Relaxed structures from a DFT study of W(NtBu)2(NMe2)2 adsorbed on 4H-SiC(0001), with one H on each top Si atom

They can include metastable forms and reference structures, such as a clean host or a free molecule. Learned potentials proposed many of the starting structures, and made any amorphous part.

A slab (C88H68N4Si76W), relaxed in r2SCAN+rVV10 with the first 57 atoms held:
237
Lattice="13.4033 0 0 -6.7016 11.6076 0 0 0 35" pbc="T T F"
H 0 0 5
H 5.291 0.611 5
H 10.582 1.222 5
H 2.469 1.833 5
H 7.76 2.444 5
H -0.353 3.055 5
H 4.938 3.666 5
H 10.229 4.277 5
H 2.116 4.887 5
H 7.407 5.498 5
H -0.705 6.109 5
H 4.585 6.72 5
H -3.527 7.331 5
H 1.764 7.942 5
H 7.054 8.553 5
H -1.058 9.164 5
H 4.233 9.775 5
H -3.88 10.386 5
H 1.411 10.997 5
C 0 0 6.098
C 5.291 0.611 6.098
C 10.582 1.222 6.098
C 2.469 1.833 6.098
C 7.76 2.444 6.098
C -0.353 3.055 6.098
C 4.938 3.666 6.098
C 10.229 4.277 6.098
C 2.116 4.887 6.098
C 7.407 5.498 6.098
C -0.705 6.109 6.098
C 4.585 6.72 6.098
C -3.527 7.331 6.098
C 1.764 7.942 6.098
C 7.054 8.553 6.098
C -1.058 9.164 6.098
C 4.233 9.775 6.098
C -3.88 10.386 6.098
C 1.411 10.997 6.098
Si 3.527 0.407 6.729
Si 8.818 1.018 6.729
Si 0.705 1.629 6.729
Si 5.996 2.24 6.729
Si 11.287 2.851 6.729
Si 3.175 3.462 6.729
Si 8.465 4.073 6.729
Si 0.353 4.684 6.729
Si 5.644 5.295 6.729
Si -2.469 5.906 6.729
Si 2.822 6.517 6.729
Si 8.113 7.128 6.729
Si 0 7.738 6.729
Si 5.291 8.349 6.729
Si -2.822 8.96 6.729
Si 2.469 9.571 6.729
Si -5.644 10.182 6.729
Si -0.353 10.793 6.729
Si 4.938 11.404 6.729
C 3.527 0.407 8.617
C 8.818 1.018 8.617
C 0.705 1.629 8.617
C 5.996 2.24 8.617
C 11.287 2.851 8.617
C 3.175 3.462 8.617
C 8.465 4.073 8.617
C 0.353 4.684 8.617
C 5.644 5.295 8.617
C -2.469 5.906 8.617
C 2.822 6.517 8.617
C 8.112 7.128 8.617
C 0 7.738 8.617
C 5.291 8.35 8.617
C -2.822 8.96 8.617
C 2.469 9.571 8.617
C -5.644 10.182 8.617
C -0.353 10.793 8.617
C 4.938 11.404 8.617
Si 0 0 9.245
Si 5.291 0.611 9.246
Si 10.581 1.222 9.246
Si 2.469 1.833 9.245
Si 7.76 2.444 9.246
Si -0.353 3.055 9.245
Si 4.938 3.666 9.245
Si 10.229 4.276 9.245
Si 2.116 4.888 9.245
Si 7.407 5.498 9.246
Si -0.706 6.109 9.245
Si 4.585 6.72 9.245
Si -3.527 7.331 9.245
Si 1.764 7.942 9.245
Si 7.054 8.553 9.246
Si -1.059 9.164 9.245
Si 4.232 9.775 9.246
Si -3.88 10.386 9.245
Si 1.411 10.997 9.245
C -0.001 0 11.129
C 5.291 0.611 11.13
C 10.581 1.222 11.13
C 2.469 1.833 11.129
C 7.76 2.444 11.129
C -0.353 3.055 11.129
C 4.938 3.666 11.128
C 10.229 4.276 11.129
C 2.116 4.888 11.127
C 7.407 5.499 11.129
C -0.706 6.109 11.129
C 4.585 6.721 11.128
C -3.527 7.332 11.129
C 1.764 7.942 11.129
C 7.054 8.553 11.13
C -1.059 9.164 11.129
C 4.232 9.775 11.129
C -3.88 10.386 11.129
C 1.411 10.997 11.129
Si 1.763 0.203 11.762
Si 7.054 0.815 11.764
Si 12.345 1.426 11.764
Si 4.233 2.037 11.764
Si 9.523 2.647 11.764
Si 1.41 3.259 11.762
Si 6.701 3.869 11.764
Si -1.411 4.48 11.764
Si 3.88 5.091 11.762
Si 9.171 5.702 11.762
Si 1.058 6.313 11.762
Si 6.348 6.924 11.764
Si -1.764 7.535 11.764
Si 3.527 8.146 11.764
Si -4.585 8.757 11.764
Si 0.705 9.368 11.762
Si 5.996 9.979 11.764
Si -2.117 10.59 11.764
Si 3.174 11.2 11.764
C 1.763 0.203 13.653
C 7.054 0.815 13.657
C 12.345 1.426 13.657
C 4.232 2.037 13.656
C 9.523 2.648 13.657
C 1.41 3.259 13.653
C 6.701 3.869 13.656
C -1.411 4.48 13.656
C 3.88 5.091 13.653
C 9.172 5.702 13.653
C 1.058 6.312 13.653
C 6.348 6.924 13.656
C -1.763 7.535 13.657
C 3.527 8.146 13.656
C -4.585 8.757 13.657
C 0.704 9.369 13.652
C 5.996 9.979 13.657
C -2.117 10.59 13.657
C 3.174 11.2 13.657
Si 0.001 0.001 14.272
Si 5.29 0.611 14.274
Si 10.582 1.222 14.273
Si 2.467 1.833 14.269
Si 7.759 2.444 14.273
Si -0.352 3.056 14.273
Si 4.936 3.667 14.274
Si 10.229 4.277 14.272
Si 2.117 4.888 14.268
Si 7.409 5.499 14.266
Si -0.705 6.109 14.273
Si 4.584 6.719 14.274
Si -3.527 7.331 14.272
Si 1.761 7.942 14.268
Si 7.054 8.553 14.273
Si -1.057 9.164 14.272
Si 4.232 9.775 14.274
Si -3.881 10.387 14.272
Si 1.41 10.996 14.272
H 0.004 0.002 15.764
H 5.291 0.611 15.765
H 10.581 1.222 15.764
H 2.458 1.829 15.755
H 7.758 2.445 15.764
H -0.351 3.058 15.764
H 4.932 3.672 15.766
H 10.226 4.279 15.763
H 2.125 4.888 15.757
H 7.418 5.5 15.755
H -0.703 6.107 15.764
H 4.582 6.712 15.766
H -3.53 7.329 15.763
H 1.752 7.945 15.753
H 7.053 8.552 15.764
H -1.053 9.164 15.763
H 4.233 9.777 15.764
H -3.882 10.389 15.763
H 1.41 10.993 15.763
H 3.985 2.047 17.648
H 1.848 3.481 17.641
H 6.76 4.212 17.607
H 1.537 6.235 17.613
H 6.498 6.628 17.624
H 3.308 8.108 17.61
H 3.013 0.642 18.125
H 0.908 2.056 18.126
H 0.307 7.425 18.082
H 2.051 9.269 18.075
C 3.577 1.5 18.5
C 1.493 2.902 18.496
C 1.062 6.73 18.461
C 2.787 8.558 18.457
C 6.606 4.198 18.695
C 6.359 6.587 18.714
H 6.137 3.254 18.964
H 5.712 7.412 19.008
H 4.409 1.133 19.104
H 0.843 3.543 19.094
N 5.78 5.316 19.11
H 0.566 5.969 19.065
H 3.518 9.101 19.06
H 7.599 4.242 19.166
H 7.345 6.733 19.177
C 2.678 2.42 19.336
C 2.11 7.468 19.298
N 3.125 6.557 19.743
N 3.469 3.535 19.772
W 4.112 5.142 20.131
H 0.672 8.811 20.217
H 1.561 0.807 20.27
C 1.443 8.1 20.525
C 2.166 1.667 20.57
H 0.982 7.328 21.143
H 2.182 8.63 21.128
H 3.002 1.309 21.172
H 1.554 2.327 21.186
N 4.432 5.206 22.067
H 4.189 7.283 22.228
H 4.666 3.134 22.288
C 4.711 4.041 22.886
C 4.435 6.426 22.852
H 5.707 4.109 23.343
H 5.419 6.599 23.309
H 3.979 3.958 23.702
H 3.699 6.365 23.667

A slab (C88H68N4Si76W), relaxed in r2SCAN+rVV10 with the first 57 atoms held:
237
Lattice="13.4033 0 0 -6.7016 11.6076 0 0 0 35" pbc="T T F"
H 0 0 5
H 5.291 0.611 5
H 10.582 1.222 5
H 2.469 1.833 5
H 7.76 2.444 5
H -0.353 3.055 5
H 4.938 3.666 5
H 10.229 4.277 5
H 2.116 4.887 5
H 7.407 5.498 5
H -0.705 6.109 5
H 4.585 6.72 5
H -3.527 7.331 5
H 1.764 7.942 5
H 7.054 8.553 5
H -1.058 9.164 5
H 4.233 9.775 5
H -3.88 10.386 5
H 1.411 10.997 5
C 0 0 6.098
C 5.291 0.611 6.098
C 10.582 1.222 6.098
C 2.469 1.833 6.098
C 7.76 2.444 6.098
C -0.353 3.055 6.098
C 4.938 3.666 6.098
C 10.229 4.277 6.098
C 2.116 4.887 6.098
C 7.407 5.498 6.098
C -0.705 6.109 6.098
C 4.585 6.72 6.098
C -3.527 7.331 6.098
C 1.764 7.942 6.098
C 7.054 8.553 6.098
C -1.058 9.164 6.098
C 4.233 9.775 6.098
C -3.88 10.386 6.098
C 1.411 10.997 6.098
Si 3.527 0.407 6.729
Si 8.818 1.018 6.729
Si 0.705 1.629 6.729
Si 5.996 2.24 6.729
Si 11.287 2.851 6.729
Si 3.175 3.462 6.729
Si 8.465 4.073 6.729
Si 0.353 4.684 6.729
Si 5.644 5.295 6.729
Si -2.469 5.906 6.729
Si 2.822 6.517 6.729
Si 8.113 7.128 6.729
Si 0 7.738 6.729
Si 5.291 8.349 6.729
Si -2.822 8.96 6.729
Si 2.469 9.571 6.729
Si -5.644 10.182 6.729
Si -0.353 10.793 6.729
Si 4.938 11.404 6.729
C 3.527 0.407 8.617
C 8.818 1.018 8.617
C 0.705 1.629 8.617
C 5.996 2.24 8.617
C 11.287 2.851 8.617
C 3.174 3.462 8.617
C 8.465 4.073 8.617
C 0.353 4.684 8.617
C 5.643 5.295 8.617
C -2.469 5.906 8.617
C 2.822 6.516 8.617
C 8.113 7.128 8.617
C 0 7.738 8.617
C 5.291 8.349 8.617
C -2.822 8.96 8.617
C 2.469 9.571 8.617
C -5.644 10.182 8.617
C -0.353 10.793 8.617
C 4.938 11.404 8.617
Si 0 0 9.246
Si 5.291 0.611 9.245
Si 10.582 1.222 9.245
Si 2.469 1.833 9.245
Si 7.76 2.443 9.245
Si -0.353 3.055 9.245
Si 4.938 3.666 9.245
Si 10.229 4.276 9.245
Si 2.116 4.887 9.246
Si 7.407 5.498 9.245
Si -0.705 6.109 9.246
Si 4.585 6.72 9.245
Si -3.527 7.331 9.245
Si 1.764 7.942 9.246
Si 7.054 8.553 9.246
Si -1.058 9.164 9.245
Si 4.233 9.774 9.245
Si -3.88 10.386 9.245
Si 1.411 10.996 9.245
C 0 -0.001 11.129
C 5.291 0.611 11.129
C 10.582 1.222 11.129
C 2.469 1.833 11.129
C 7.76 2.443 11.128
C -0.353 3.055 11.129
C 4.938 3.666 11.128
C 10.229 4.276 11.129
C 2.116 4.887 11.129
C 7.407 5.498 11.128
C -0.705 6.109 11.13
C 4.585 6.72 11.129
C -3.527 7.332 11.129
C 1.764 7.942 11.13
C 7.054 8.553 11.129
C -1.058 9.163 11.128
C 4.233 9.774 11.129
C -3.88 10.386 11.129
C 1.411 10.996 11.128
Si 1.764 0.204 11.764
Si 7.055 0.814 11.763
Si 12.346 1.425 11.763
Si 4.232 2.037 11.763
Si 9.523 2.647 11.764
Si 1.411 3.258 11.764
Si 6.702 3.868 11.762
Si -1.411 4.48 11.764
Si 3.88 5.091 11.763
Si 9.171 5.702 11.762
Si 1.058 6.313 11.765
Si 6.349 6.924 11.763
Si -1.763 7.535 11.764
Si 3.527 8.146 11.764
Si -4.585 8.757 11.764
Si 0.705 9.367 11.764
Si 5.996 9.978 11.764
Si -2.117 10.589 11.762
Si 3.174 11.2 11.762
C 1.764 0.204 13.657
C 7.055 0.814 13.655
C 12.346 1.425 13.653
C 4.232 2.037 13.655
C 9.523 2.647 13.656
C 1.411 3.258 13.656
C 6.702 3.867 13.653
C -1.411 4.48 13.656
C 3.88 5.091 13.655
C 9.171 5.702 13.653
C 1.058 6.312 13.657
C 6.349 6.923 13.655
C -1.763 7.535 13.657
C 3.527 8.145 13.657
C -4.585 8.757 13.657
C 0.705 9.367 13.656
C 5.996 9.978 13.658
C -2.117 10.588 13.652
C 3.174 11.199 13.653
Si 0 0.001 14.272
Si 5.29 0.61 14.268
Si 10.582 1.22 14.268
Si 2.469 1.834 14.273
Si 7.76 2.442 14.276
Si -0.353 3.054 14.273
Si 4.94 3.666 14.271
Si 10.228 4.277 14.271
Si 2.117 4.887 14.273
Si 7.408 5.496 14.266
Si -0.706 6.109 14.273
Si 4.585 6.719 14.272
Si -3.527 7.33 14.271
Si 1.763 7.942 14.273
Si 7.054 8.552 14.273
Si -1.058 9.165 14.272
Si 4.232 9.775 14.273
Si -3.879 10.386 14.272
Si 1.411 10.996 14.272
H -0.003 0.003 15.764
H 5.285 0.604 15.753
H 10.587 1.213 15.754
H 2.468 1.835 15.763
H 7.759 2.444 15.769
H -0.352 3.054 15.763
H 4.945 3.675 15.761
H 10.222 4.286 15.762
H 2.119 4.885 15.764
H 7.409 5.489 15.754
H -0.707 6.108 15.764
H 4.587 6.718 15.763
H -3.529 7.329 15.763
H 1.763 7.944 15.764
H 7.055 8.548 15.764
H -1.059 9.167 15.763
H 4.23 9.778 15.764
H -3.875 10.387 15.764
H 1.413 10.994 15.762
H 4.731 2.127 17.581
H 10.751 2.792 17.576
H 6.672 0.423 17.688
H 9.286 0.67 17.74
H 6.203 5.638 17.72
H 8.577 5.892 17.709
H 3.598 0.866 18.1
H 12.159 1.844 18.091
H -1.218 10.797 18.157
H 4.033 11.373 18.225
C 11.31 2.436 18.443
C 4.29 1.637 18.45
C -0.542 11.569 18.534
C 9.897 0.365 18.592
C 6.23 5.348 18.779
C 8.62 5.606 18.769
H 3.727 2.381 19.016
H -1.712 3.304 18.986
H 5.415 4.649 18.966
H 9.567 5.1 18.951
N 7.506 4.74 19.109
H 0.209 11.097 19.17
H 2.581 11.354 19.247
C 5.39 1.022 19.326
C 10.4 1.597 19.349
H 6.054 6.257 19.372
H 8.601 6.534 19.358
N 6.275 2.072 19.74
N 9.294 2.417 19.756
W 7.689 3.064 20.118
H 12.026 0.534 20.32
H -2.62 11.187 20.287
C 4.762 0.385 20.572
C 11.174 1.159 20.598
H 4.2 1.13 21.137
H 11.546 2.029 21.14
H -1.162 11.583 21.218
H 10.523 0.588 21.263
N 7.64 3.379 22.054
H 5.564 3.133 22.23
H 9.713 3.618 22.26
C 6.427 3.365 22.851
C 8.811 3.645 22.868
H 6.26 4.338 23.332
H 8.743 4.63 23.348
H 6.496 2.611 23.649
H 8.907 2.895 23.666

A slab (C88H68N4Si76W), relaxed in r2SCAN+rVV10 with the first 57 atoms held:
237
Lattice="13.4033 0 0 -6.7016 11.6076 0 0 0 35" pbc="T T F"
H 0 0 5
H 5.291 0.611 5
H 10.582 1.222 5
H 2.469 1.833 5
H 7.76 2.444 5
H -0.353 3.055 5
H 4.938 3.666 5
H 10.229 4.277 5
H 2.116 4.887 5
H 7.407 5.498 5
H -0.705 6.109 5
H 4.585 6.72 5
H -3.527 7.331 5
H 1.764 7.942 5
H 7.054 8.553 5
H -1.058 9.164 5
H 4.233 9.775 5
H -3.88 10.386 5
H 1.411 10.997 5
C 0 0 6.098
C 5.291 0.611 6.098
C 10.582 1.222 6.098
C 2.469 1.833 6.098
C 7.76 2.444 6.098
C -0.353 3.055 6.098
C 4.938 3.666 6.098
C 10.229 4.277 6.098
C 2.116 4.887 6.098
C 7.407 5.498 6.098
C -0.705 6.109 6.098
C 4.585 6.72 6.098
C -3.527 7.331 6.098
C 1.764 7.942 6.098
C 7.054 8.553 6.098
C -1.058 9.164 6.098
C 4.233 9.775 6.098
C -3.88 10.386 6.098
C 1.411 10.997 6.098
Si 3.527 0.407 6.729
Si 8.818 1.018 6.729
Si 0.705 1.629 6.729
Si 5.996 2.24 6.729
Si 11.287 2.851 6.729
Si 3.175 3.462 6.729
Si 8.465 4.073 6.729
Si 0.353 4.684 6.729
Si 5.644 5.295 6.729
Si -2.469 5.906 6.729
Si 2.822 6.517 6.729
Si 8.113 7.128 6.729
Si 0 7.738 6.729
Si 5.291 8.349 6.729
Si -2.822 8.96 6.729
Si 2.469 9.571 6.729
Si -5.644 10.182 6.729
Si -0.353 10.793 6.729
Si 4.938 11.404 6.729
C 3.527 0.407 8.617
C 8.818 1.018 8.617
C 0.706 1.629 8.617
C 5.996 2.24 8.617
C 11.287 2.851 8.617
C 3.175 3.462 8.617
C 8.465 4.073 8.617
C 0.353 4.684 8.617
C 5.644 5.295 8.617
C -2.469 5.906 8.617
C 2.822 6.517 8.617
C 8.113 7.128 8.617
C 0 7.738 8.617
C 5.291 8.349 8.617
C -2.822 8.96 8.617
C 2.469 9.571 8.617
C -5.644 10.182 8.617
C -0.353 10.793 8.617
C 4.938 11.404 8.617
Si 0 0 9.245
Si 5.291 0.611 9.245
Si 10.582 1.222 9.246
Si 2.469 1.833 9.245
Si 7.76 2.444 9.245
Si -0.352 3.055 9.245
Si 4.938 3.666 9.245
Si 10.229 4.277 9.245
Si 2.117 4.887 9.246
Si 7.407 5.498 9.246
Si -0.705 6.109 9.245
Si 4.585 6.72 9.246
Si -3.527 7.331 9.245
Si 1.764 7.942 9.246
Si 7.054 8.553 9.245
Si -1.058 9.164 9.245
Si 4.233 9.775 9.245
Si -3.88 10.386 9.245
Si 1.411 10.997 9.245
C 0 0 11.129
C 5.291 0.611 11.129
C 10.582 1.222 11.13
C 2.469 1.833 11.129
C 7.76 2.444 11.129
C -0.352 3.054 11.129
C 4.939 3.666 11.129
C 10.229 4.277 11.129
C 2.117 4.887 11.129
C 7.408 5.498 11.129
C -0.705 6.109 11.129
C 4.585 6.72 11.129
C -3.527 7.331 11.129
C 1.764 7.942 11.129
C 7.054 8.553 11.129
C -1.058 9.164 11.128
C 4.233 9.775 11.129
C -3.88 10.386 11.128
C 1.411 10.996 11.129
Si 1.764 0.204 11.763
Si 7.055 0.815 11.763
Si 12.346 1.426 11.764
Si 4.232 2.037 11.762
Si 9.524 2.647 11.764
Si 1.411 3.258 11.764
Si 6.702 3.869 11.764
Si -1.411 4.48 11.762
Si 3.88 5.091 11.764
Si 9.171 5.702 11.764
Si 1.059 6.313 11.763
Si 6.349 6.924 11.764
Si -1.763 7.535 11.763
Si 3.528 8.146 11.764
Si -4.585 8.756 11.763
Si 0.705 9.368 11.764
Si 5.996 9.979 11.762
Si -2.116 10.589 11.762
Si 3.175 11.2 11.764
C 1.764 0.204 13.655
C 7.055 0.815 13.654
C 12.346 1.426 13.657
C 4.232 2.037 13.653
C 9.524 2.648 13.657
C 1.411 3.258 13.657
C 6.702 3.869 13.657
C -1.411 4.479 13.654
C 3.88 5.091 13.658
C 9.171 5.703 13.657
C 1.06 6.313 13.654
C 6.349 6.924 13.655
C -1.763 7.535 13.655
C 3.528 8.146 13.657
C -4.585 8.756 13.654
C 0.705 9.368 13.657
C 5.996 9.98 13.653
C -2.115 10.589 13.654
C 3.175 11.2 13.656
Si 0.001 -0.001 14.273
Si 5.291 0.612 14.268
Si 10.582 1.222 14.273
Si 2.47 1.832 14.273
Si 7.76 2.443 14.273
Si -0.353 3.055 14.273
Si 4.938 3.665 14.272
Si 10.229 4.277 14.272
Si 2.116 4.888 14.273
Si 7.407 5.499 14.273
Si -0.705 6.109 14.265
Si 4.587 6.721 14.273
Si -3.527 7.332 14.274
Si 1.764 7.942 14.272
Si 7.054 8.555 14.269
Si -1.059 9.164 14.274
Si 4.234 9.775 14.272
Si -3.879 10.385 14.269
Si 1.411 10.997 14.273
H 5.29 0.619 15.755
H 10.582 1.221 15.764
H 2.471 1.831 15.764
H 7.758 2.442 15.764
H -0.354 3.058 15.764
H 4.938 3.661 15.764
H 10.231 4.279 15.764
H 2.114 4.89 15.764
H 7.406 5.498 15.764
H -0.701 6.103 15.754
H 4.588 6.722 15.764
H -3.522 7.336 15.766
H 1.763 7.941 15.764
H 7.048 8.56 15.756
H -1.064 9.162 15.766
H 4.238 9.775 15.763
H -3.875 10.38 15.758
H 1.413 10.998 15.763
H -6.699 11.605 15.764
H 8.095 7.319 17.632
H -0.439 10.886 17.622
H -2.941 11.482 17.647
H -2.079 5.931 17.67
H -0.121 7.36 17.655
H -5.154 9.885 17.672
H 6.649 0.948 18.082
H 4.182 1.536 18.106
H 6.386 7.435 18.095
H 6.54 9.967 18.142
C 3.959 0.537 18.491
C 7.409 7.378 18.479
C 7.563 9.884 18.52
C -0.299 11.562 18.468
C -0.22 7.489 18.742
C -2.161 6.072 18.757
H -3.212 6.007 19.034
H 0.165 8.472 19.008
H 3.056 0.59 19.102
H 7.51 6.463 19.067
N -1.607 7.355 19.148
H -5.623 10.759 19.136
H 0.542 11.2 19.062
H -1.621 5.244 19.237
H 0.408 6.725 19.221
C 5.127 0 19.321
C 7.739 8.604 19.34
N -4.307 8.479 19.788
N -1.853 10.274 19.771
H 5.569 1.922 20.232
W -2.596 8.718 20.16
H 5.772 8.721 20.255
C 5.351 0.898 20.543
C 6.817 8.64 20.565
H 6.188 0.529 21.138
H 4.459 0.905 21.172
H 6.933 7.729 21.155
H 7.063 9.495 21.197
N -2.399 8.473 22.098
H -4.097 7.26 22.311
H -0.704 9.696 22.266
C -3.286 7.664 22.913
C -1.337 9.066 22.888
H -2.744 6.828 23.376
H -0.71 8.292 23.351
H -3.72 8.265 23.725
H -1.753 9.682 23.698

The free adsorbate (C12H30N4W), relaxed in r2SCAN+rVV10:
47
C12H30N4W
W 0.623 0.072 0.32
C -1.871 3.209 0.6
C -1.356 2.386 -0.588
C -0.725 3.318 -1.63
C -2.512 1.608 -1.22
N -0.344 1.488 -0.112
H -1.054 3.774 1.052
H -2.296 2.55 1.359
H -2.641 3.912 0.275
H -0.331 2.737 -2.465
H -1.466 4.023 -2.014
H 0.095 3.885 -1.186
H -2.955 0.931 -0.488
H -2.15 1.014 -2.061
H -3.285 2.29 -1.58
C -2.137 -2.146 -1.1
C -0.804 -2.636 -0.532
C -1.057 -3.57 0.658
C -0.018 -3.381 -1.618
N -0.012 -1.528 -0.077
H -2.695 -1.603 -0.335
H -1.964 -1.472 -1.94
H -2.742 -2.987 -1.444
H -0.111 -3.93 1.066
H -1.593 -3.039 1.447
H -1.652 -4.432 0.35
H 0.192 -2.714 -2.455
H -0.588 -4.237 -1.986
H 0.932 -3.743 -1.219
C 3.185 -0.867 -0.987
N 2.336 0.251 -0.623
C 2.918 1.517 -1.026
H 4.158 -0.806 -0.481
H 2.714 -1.81 -0.715
H 3.376 -0.873 -2.069
H 3.878 1.689 -0.521
H 2.248 2.34 -0.783
H 3.108 1.53 -2.108
C 0.82 1.331 3.066
N 0.849 0.118 2.271
C 1.077 -1.056 3.092
H 0.609 2.195 2.439
H 1.782 1.494 3.572
H 0.046 1.267 3.843
H 1.054 -1.958 2.485
H 0.306 -1.14 3.871
H 2.051 -1.001 3.599
